First-principles data

Within r2SCAN on HSE06 geometries, indium at the hafnium position in polar orthorhombic HfO₂ (Pca2₁, no. 29) (charge -2, spin 1/2, about C1 symmetry, nucleus: O with 3 Hf at 2.09 to 2.20 Å and 1 In at 2.41 Å, 2.41 Å from the atom with the most spin) (remark: this charge is never the stable one; the electron may be partly the host's own) is found to have a ¹⁷O quadrupolar coupling constant CQ of -1.15 MHz and a spin density integrated over the atom's Voronoi cell of 0.033 electrons.